compound	space group	case	theory	binding energy of a single interstitial N atom [eV]	excess volume of the cell with one added N atom over the pristine cell [Å3]	change in total magnetization of the cell upon insertion of one N atom [Bohr magnetons]
TaW3	Immm	N in an interstitial position	DFT (r2SCAN)	0.21	8.4	0.00
CoFe7	Im-3m	N in an interstitial position	DFT (r2SCAN)	0.01	3.1	-1.4